Computed values

[MACE-MPA-0 (machine-learned potential)] tetragonal CuYP(110) [I4₁md], 5.5 Å thin film: surface energy = 1.21 J/m2